When the reaction IrH(CO)4* → Ir(CO)4* + H* on Ir(111) precovered with 7.8 O per nm² (1.03 nm² cell) is calculated with harmonic transition-state theory on r²SCAN+rVV10//rev-vdW-DF2 (remark: the same calculation in rev-vdW-DF2 missed its lab check on clean surfaces' barriers; the layer rearranges into a higher form than its reference, and a lower one may exist; may be too fast, as any rise to the separated fragments isn't counted), the log10 of the reaction probability per collision from the gas (300 °C, if the layer doesn't block it) is 0.0. We ran RPBE on r²SCAN+rVV10 geometries on a shorted capacitor of tetragonal (P42/nmc) HfO2 (100) between RuAl(110) electrodes (8 cation planes thick, clamped to the polar phase's lattice, pseudocubic indices, fourfold axis in the plane along the polar phase's long axis, CsCl-type RuAl strained to fit the film, abrupt single-domain model) (remark: not checked against measurements; the film's middle turned polar) and found that its energy relative to the same capacitor with a polar film is 36 meV per formula unit. We ran r²SCAN with a full core hole on an O atom (neighbours Zn at 1.84 Å (which has 4 O), Zn at 1.89 Å (4 O), In at 2.09 Å (6 O)) in amorphous 3:1:1 indium-gallium-zinc oxide (sample 5, generated by quenching, no defect introduced, smeared by 1 eV, energy axis anchored to the peak position measured for ZnO) (remark: not checked against measurements; a learned potential made the glass) and found that its peak cross-section of the O K-edge absorption (1st of 3 peaks) is 1.16 Mb, its peak cross-section of the O K-edge absorption (2nd of 3 peaks) is 0.48 Mb and its peak cross-section of the O K-edge absorption (3rd of 3 peaks) is 0.40 Mb. We ran HSE06 on r²SCAN geometries on an In atom (bonded to 6 O; to 5 O without the defect; 2.96 Å from the defect) at interstitial H (charge -1; as a hydroxyl; nearest metals Ga at 2.5 Å, In at 2.7 Å, In at 2.8 Å, In at 3.0 Å and Ga at 3.0 Å) in amorphous In-Ga-Zn oxide (In:Ga:Zn = 2:3:1) (remark: such values missed their lab check, which had only other elements; a learned potential made the glass; it may ionize in a larger cell; metals trap two of the electrons, and in HSE06 such forms are almost never as stable as charge +1; the sign means little, as η is near 1) and found that its quadrupole coupling C_Q of ¹¹⁵In is -171 MHz. When V_Au at the (111) CTB (coherent twin boundary) in Au (Fm-3m) is calculated with RPBE on rescaled r²SCAN geometries (VASP) (remark: not checked against measurements), the segregation energy (on the site nearest the fault plane, negative if bound) is 0.029 eV and the segregation energy (on the lowest site near the fault, negative if bound) is 0.014 eV. When the reaction MoOCl4 → MoOCl3* + Cl* (dissociative adsorption) on Rh(111) clean surface (A = 0.99 nm² per surface cell) is calculated with r²SCAN+rVV10 (remark: this method missed its lab check on barriers; no saddle was found; r2SCAN+rVV10's magnetism here may be an artefact; the barrier from the intact adsorbed state is unknown), the activation barrier (from the start of the path) is 0.00 eV. When the band of the S-H stretch of hydrogen-bonded SH2 bonded to Zn (one mode per cell) at the reacting site after the step S-H* + HfCl4 → S-HfCl3* + HCl on H<sub>2</sub>S/zb-ZnS(110) (one molecule per top-layer Zn, 1/3 dissociated into SH and H) (in-plane cell area of 1.2 nm²) is calculated with r²SCAN+rVV10 (remark: the product may have lower forms), the harmonic wavenumber is 2205 cm-1 and the harmonic wavenumber with D in place of H is 1586 cm-1. We ran PBEsol ΔSCF on r²SCAN geometries on a defect pair of Ba replacing Hf and C replacing O in m-HfO<sub>2</sub> (charge +2, on the O site with 3 Hf at 2.04 to 2.14 Å, atom: Hf with 6 O at 2.06 to 2.22 Å and 1 C at 2.39 Å, 2.3 Å from the defect) (remark: such values missed their lab check, which had only other elements; the frozen core may make Hf's shifts 10 to 20% too large) and found that its core-level Hf 4f binding-energy shift (relative to the perfect crystal) is 0.37 eV.